DFT results

## β-Si3N4(0001) with 6.0 NH2 and 6.0 NH per nm², etch step (*N)SnF3 + HF(g) → *NH + SnF4(g) (HF breaking the last Sn-N back bond; once the site has reacted with 2 HF; Sn in place of the reacting Si atom; the site also has a dative bond to *NH; the site also has a dative bond to *NH2), 1.50 nm² cell
r2SCAN+rVV10 results
bond length d_N–H in the product for the bond formed in the reaction: 1.02 Å